Calculated properties

a collision-limit estimate on PBE0-D3(BJ) run on gas-phase reaction Ga(SiH3)3 → Ga(SiH3)2 + SiH3 (remark: not checked against measurements) finished: log10 of an upper bound on the high-pressure rate constant in s⁻¹ at 200 °C = -11.0, log10 of an upper bound on the high-pressure rate constant in s⁻¹ at 300 °C = -5.9, log10 of an upper bound on the high-pressure rate constant in s⁻¹ at 400 °C = -2.2
r²SCAN with a full core hole run on amorphous InZnO_x (In/Zn = 2/1), O atom (neighbours In at 2.08 Å (which has 6 O), In at 2.12 Å (5 O), In at 2.14 Å (5 O)), defect-free, melt-quenched sample 4, broadened by 1 eV, energy scale aligned to the experimental peak of ZnO (remark: not checked against measurements; a learned potential made the glass) finished: X-ray absorption cross-section σ at O K-edge peak 1 of 3 = 1.05 Mb, O K-edge XANES peak height (absolute cross section, 2nd of 3 peaks) = 0.58 Mb, O K-edge XANES intensity at the top of peak 3 of 3 (as a cross section) = 0.67 Mb
ωB97M-V//r²SCAN+rVV10 run on hydroxylated rutile SnO2(110) with 4.7 terminal OH and 4.7 μ-OH per nm², reaction O-H* + SnH4 → O-SnH3* + H2 (first ligand exchange), lateral cell area of 1.29 nm² (remark: r2SCAN+rVV10 missed its lab check on barriers; sensitive to the slab's thickness) finished: energy barrier measured from the adsorbed state = 1.23 eV, ΔE‡ measured from the infinitely separated reactants = 0.90 eV, Ea,rev (from adsorbed products) = 1.15 eV, overall energy barrier including desorption (largest rise from any state to a later one) = 1.23 eV
r²SCAN on HSE06 geometries run on zinc-blende SiGe (F-43m), Ga on Si's site next to a vacancy of Si, an ordered alloy, charge 0, spin 1/2, about C1 symmetry, nucleus: Si with 4 Ge at 2.39 to 2.41 Å, 2.4 Å from the atom with the most spin (remark: the isotropic part lacks core polarization) finished: isotropic hyperfine interaction with the ²⁹Si nucleus = -12.3 MHz, anisotropic HF interaction constant b for ²⁹Si (defined by A∥ = a + 2b) = -4.32 MHz
ωB97M-V//ωB97X-D3(BJ) run on Ir(Me-amd)(CO)2(g) + NH2(g) → Ir(CH3NC(CH3)NCH2)(CO)2(g) + NH3(g), Me-amd: N,N'-dimethylacetamidinate (remark: this method missed its lab check on activation energies) finished: enthalpic barrier at 298 K from infinitely separated reactants along the doublet reaction path = -15.4 kJ mol⁻¹
HSE06 on r²SCAN+rVV10 geometries run on polar orthorhombic (Pca21) HfO2 with Lu on 6.25% of the cation sites and compensating vacancies on 1.56% of the O sites, (001) growth plane, +2% biaxial strain, disorder represented by a single quasi-random Hf30Lu2O63 supercell (remark: not checked against measurements) finished: calculated VBM–CBM gap (counting any defect levels) = 4.97 eV
ωB97X-D3(BJ) run on gas-phase reaction Ga(CH3O)(CH3)2 + CH3OH → Ga(CH3O)2(CH3) + CH4 finished: R_Ga–C (reacting bond in reactant 1) = 1.95 Å, Mayer's bond order for the reacting gallium-carbon bond in the first-listed reactant = 1.07, Hirshfeld atomic charge on gallium in reactant 1 = 0.56 e, length of the hydrogen–oxygen bond that reacts in the second reactant = 0.96 Å, BO_Mayer(H–O) of the reacting bond in reactant 2 = 0.98
G0W0@ωB97X-D3(BJ)//ωB97X-D3(BJ) run on gaseous CF3CH=CHCF3, name: (E)-1,1,1,4,4,4-hexafluoro-2-butene finished: vertical ionization energy from occupied level 1 (counted from the HOMO, degenerate levels as one) = 12.1 eV, vertical ionization energy from occupied level 2 (counted from the HOMO, degenerate levels as one) = 14.0 eV, vertical ionization energy from occupied level 3 (counted from the HOMO, degenerate levels as one) = 15.4 eV, vertical ionization energy from occupied level 4 (counted from the HOMO, degenerate levels as one) = 15.6 eV, vertical ionization energy from occupied level 5 (counted from the HOMO, degenerate levels as one) = 15.9 eV, vertical ionization energy from occupied level 6 (counted from the HOMO, degenerate levels as one) = 16.2 eV
LAK on r²SCAN+rVV10 geometries run on 2H-MoTe2 (P63/mmc) with Ta on 2% of the Mo sites (2.6×10²⁰ cm⁻³), bulk layered crystal, periodic array of neutral dopants, at the undoped r2SCAN+rVV10 lattice, no spin-orbit coupling (remark: not checked against measurements; the sampled k-points may miss some valleys) finished: penetration of the Fermi level into the valence band = 0.068 eV, depth of EF below the CB edge = 0.992 eV
DFT-PBEsol run on α-cristobalite SiO2(101) with 4.9 single silanols per nm², band of the O-H stretch of weakly hydrogen-bonded OH bonded to Si (one mode per cell) at the reacting site before the step O-HfBr3* + H2S → O-HfBr2(SH)* + HBr (earlier: HfBr4 binds at O-H and loses Br as HBr), 1.6 nm² cell (remark: not checked against measurements) finished: infrared intensity per cell for polarization perpendicular to the surface = 150 km/mol
LAK on r²SCAN geometries run on amorphous InZnO_x (In/Zn = 1/1), In atom (bonded to 4 O; 3.77 Å from the defect) at an O vacancy holding one H (charge -1; as H on metal; the missing O was bonded to 3 In; nearest metals In at 2.1 Å, In at 2.2 Å, In at 2.3 Å, Zn at 3.1 Å and Zn at 3.2 Å) (remark: such values missed their lab check, which had only other elements; a learned potential made the glass; it may ionize in a larger cell; metals trap two of the electrons, and in HSE06 such forms are almost never as stable as charge +1) finished: quadrupole coupling constant C_Q of ¹¹⁵In = -313 MHz
DFT-PBEsol run on (111)-oriented CaTiO3/CaZrO3 perovskite superlattice, 3 cation layers alternating with 1, no applied stress, P21/c space group (remark: not checked against measurements) finished: calculated VBM–CBM gap = 2.65 eV
DD-PBE0 on HSE06 geometries run on baddeleyite-type hafnium(IV) oxide, indium atom occupying a hafnium lattice site paired with a nitrogen atom occupying an oxygen lattice site, charge +3, spin 1/2, on the O site with 3 Hf at a mean 2.08 Å, about C1 symmetry, nucleus: O with 1 N at 1.37 Å and 3 Hf at 2.24 to 2.38 Å, 1.37 Å from the atom with the most spin finished: ¹⁷O hyperfine coupling (Axx + Ayy + Azz)/3 = -12.4 MHz, ¹⁷O dipolar hyperfine coupling T (A∥ = a_iso + 2T) = -21.3 MHz, nuclear quadrupole coupling constant of ¹⁷O = -12.2 MHz, atomic spin population (Voronoi partitioning) = 0.110 electrons
CCSD(T)//ωB97X-D3(BJ) run on gas-phase ion-pair formation e⁻ + Nb(OMe)3 → Nb(OMe)2⁺ + OCH3⁻ + e⁻ (remark: not checked against measurements) finished: 0 K thermochemical threshold energy = 9.53 eV
optB88-vdW//rev-vdW-DF2 run on splitting of Al(CH3)F2* into co-products AlF2* and CH3* on the (110) face of molybdenum (remark: the same calculation in rev-vdW-DF2 missed its lab check; no saddle, as the path falls straight to the products) finished: ΔE_max of the proposed path vs. adsorbed reactant = 0.29 eV
RPBE on rescaled r²SCAN geometries run on cobalt monoaluminide (CoAl) (Pm-3m), phosphorus trapped by the aluminum vacancy, P with 8 Co and 6 Al neighbors, including Al vacancy formation, chemical potentials from gaseous P2 for P and the pure element for Al (remark: not checked against measurements; run without spin, though r2SCAN would give the crystal moments) finished: energy of solution ΔE_sol (ZPE not included) = 0.25 eV, solution energy with zero-point vibrational energy (ZPVE) evaluated at the r2SCAN level = 0.28 eV
LAK on r²SCAN geometries run on amorphous In-Ga-Zn oxide (In:Ga:Zn = 1:1:4), In atom (bonded to 5 O; 3.91 Å from the defect) at interstitial H (charge +1; as a hydroxyl; nearest metals Zn at 2.4 Å, Zn at 2.4 Å, Zn at 2.4 Å, Zn at 2.6 Å and In at 2.7 Å) (remark: such values missed their lab check, which had only other elements; a learned potential made the glass; includes a lasting rearrangement of the glass) finished: quadrupole coupling constant C_Q of ¹¹⁵In = -179 MHz
PBE0-D3(BJ) on r²SCAN+rVV10 geometries run on amorphous As2Se3, reaction As-As + HCl → As-Cl + H-As of one molecule with one As-As bond, at the bond with the lowest transition state found (remark: barely checked against measurements; a learned potential made the glass; probably about 0.2 eV too low, to judge by coupled cluster on molecules; a higher saddle may lie on the way) finished: barrier height from the molecule's lowest-energy configuration adjacent to the bond = 1.11 eV
HISS run on O vacancy with added S near the amorphous Al2O3/amorphous InGaZnO4 interface, 0.4 Å into the a-Al2O3 from interface 2 (remark: one site in one model; a metastable level in HSE06; the defect moves or rebonds away from this site; includes a wider rearrangement of the stack; an unsure charge correction; its depth differs with its charge; the same calculation in HSE06 missed its lab check) finished: trap energy ET − EV for the +6/+4 transition, with respect to the a-InGaZnO4 valence band = 2.35 eV
DFT (r2SCAN) run on amorphous Ga2O3 with one O atom replaced by Cl, Ga–O bond distances of 1.79, 1.86 and 1.98 Å at this oxygen site before the defect is introduced (remark: a learned potential made the glass; not checked against measurements; one site in one model) finished: Fermi level, counted upwards from the conduction band minimum, at which the ion takes two electrons and parts into a neutral O vacancy and a distant ion (charge +1) = -0.25 eV
LAK on r²SCAN geometries run on amorphous GaZnO_x (Ga/Zn = 1/2), Zn atom (neighbours O at 1.87, 1.98, 1.99 and 2.22 Å; nearest metal Zn at 2.72 Å; 3.55 Å from the defect) at interstitial H (charge +1; as a hydroxyl; nearest metals Zn at 2.4 Å, Zn at 2.5 Å, Zn at 2.6 Å, Zn at 3.2 Å and Zn at 3.2 Å) (remark: such values missed their lab check; a learned potential made the glass) finished: ⁶⁷Zn quadrupolar coupling constant C_Q = 28.5 MHz, quadrupolar asymmetry parameter ηQ = 0.67
hybrid DFT (HSE06) run on w-aluminium nitride, cobalt atom occupying an aluminum lattice site, charge +1, spin 5/2, about C3v symmetry, nucleus: Al with 4 N at 1.88 to 1.94 Å, 3.1 Å from the atom with the most spin, mean of 3 alike (remark: the isotropic part lacks core polarization) finished: aluminum-27 A-tensor principal value closest to zero = 0.08 MHz, intermediate-magnitude principal value of the ²⁷Al hyperfine tensor = 0.48 MHz, aluminum-27 A-tensor principal value with the largest magnitude = 2.92 MHz
DFT (r2SCAN) run on elemental silicon (Si) (Fd-3m), Au_Si at the perfect screw dislocation, Burgers vector 1/2⟨110⟩, line along ⟨110⟩, core structure: glide set, reconstructed with a double period, one defect per 15.4 Å of line (remark: this method missed its lab check) finished: dislocation binding energy of the defect with charge 0, positive if attractive = 1.57 eV, dislocation binding energy of the defect with charge +1, positive if attractive = 1.63 eV, dislocation binding energy of the defect with charge -1, positive if attractive = 1.64 eV
DFT (r2SCAN) run on Al3Ru2 (I4/mmm), bromine hopping between interstitial positions, at the highest saddle for in-plane diffusion in (001), Br coordinated by 5 Al and 1 Ru, host Ru displaced off lattice sites (remark: rough, from a coarse k-mesh) finished: trace of the relaxation volume tensor = 31.2 Å³
ωB97X-D3(BJ) run on reactant complex (RC) for Al(CH3)2Cl + (CH3)3CNH2 → Al((CH3)3CNH)(CH3)Cl + CH4 (protolysis, gas phase), spin-zero state finished: aluminum–carbon distance for the bond that the reaction cleaves = 1.96 Å, Mayer bond order for the aluminum–carbon bond that undergoes cleavage in the reaction = 1.07, hydrogen–nitrogen distance for the bond that the reaction cleaves = 1.02 Å, Mayer bond order for the hydrogen–nitrogen bond that undergoes cleavage in the reaction = 0.94, Al-N bond distance (bond that forms during the reaction) = 2.05 Å, Al-N Mayer bond order (bond formed by the reaction) = 0.53
HSE06 ΔSCF on r²SCAN geometries run on 3C-gallium monophosphide, magnesium atom occupying a gallium lattice site paired with an oxygen atom occupying a phosphorus lattice site, charge 0, atom: Mg with 1 O at 2.10 Å and 3 P at 2.52 Å, part of the defect (remark: such values missed their lab check, which had only other elements; one k-point can split like atoms by about 0.3 eV; the frozen core may make Mg's shifts 10 to 20% too large) finished: ΔEB(Mg 2p) relative to Mg_Ga (q = -1) = 1.34 eV
HSE06 ΔSCF run on Si3N4/GaN system (polar GaN orientations), N atom (bonded to 3 Si at 1.71 to 1.76 Å; 3.6 Å from the defect's centre; 5.3 Å into the amorphous Si3N4 from the interface at the N face (000-1) of GaN) at an N vacancy (charge -1; 3.7 Å into the amorphous Si3N4 from the interface at the Ga face (0001) of GaN) in a stack (remark: atoms' shifts narrowly missed their lab check; one small model of the interface; includes a wider rearrangement of the stack; atoms move off their sites; a lower structure may be missing) finished: defect-induced shift in the N 1s binding energy of the same atom = -0.46 eV
DFT (r2SCAN) run on zinc-blende InP (F-43m), O on P's site next to a vacancy of In, charge -2, C3v symmetry, atom: the defect's O, with 3 In as neighbours (remark: the cell may be too small) finished: maximum eigenvalue of the atom's 3×3 on-site Hessian block (all other atoms frozen) = 9.45 eV/Å², on-site force constant along the intermediate principal axis (all other atoms fixed) = 9.43 eV/Å², on-site force constant along the softest direction (all other atoms fixed) = 2.82 eV/Å²
B3LYP-D4/C-PCM run on third intermediate in the aqueous cleavage of the Si-O bond of Si(OH)3-OB(OH)3⁻ (a cluster model of borosilicate glass) by HF with HCl, 3 further explicit waters, etchant at 1 mol/L, its parts already together, associative path; at this point: adduct finished: length of the Si–O bond to the leaving group = 1.835 Å, d(Si–F) of the new bond = 1.686 Å, angle between the newly bound group and the leaving group at the reaction center = 175 °
DFT (LDA) run on polar orthorhombic (Pca21) Hf0.75Zr0.25O2 with Sc on 12.5% of the cation sites and compensating vacancies on 3.12% of the O sites, stress-free, Hf21Zr7Sc4O62 SQS supercell, one configuration (remark: the polar phase is strongly distorted) finished: direction-averaged clamped-strain static permittivity = 26.6, clamped static relative permittivity along a (long axis) = 21.4, κ along b (static, fixed strain) = 26.4, static dielectric constant along the polar c axis at fixed strain = 32.0
r²SCAN+rVV10 run on amorphous InGaZnO4 with 6.9 OH/nm², gain peak (mostly the torsion of OH bonded to Mo) in the infrared difference spectrum (after less before, reacting groups only, field normal to the surface, 20 cm-1 line width) of the step O-MoO2Cl* + H2O → O-MoO2(OH)* + HCl (earlier: MoO2Cl2 binds at O-H and loses Cl as HCl), A_cell = 1.2 nm² (remark: not checked against measurements; one small patch, and a learned potential made the glass; the product may have lower forms) finished: ΔIIR gained per cell (equal-height single line) = 30 km/mol
HSE06 on r²SCAN geometries run on amorphous In-Ga-Zn oxide (In:Ga:Zn = 1:1:2), H atom (neighbours Ga at 1.63 Å (which has 3 O), Zn at 1.89 Å (3 O); nearest O at 2.64 and 2.74 Å) at an O vacancy holding one H (charge +1; as H on metal; the missing O was bonded to 1 In, 1 Ga and 2 Zn; nearest metals Ga at 1.8 Å, Zn at 2.2 Å, In at 2.5 Å, Zn at 2.9 Å and Ga at 3.2 Å) (remark: such values missed their lab check, which had only other elements; a learned potential made the glass) finished: quadrupolar coupling C_Q(²H) = 0.070 MHz, quadrupolar asymmetry parameter ηQ = 0.30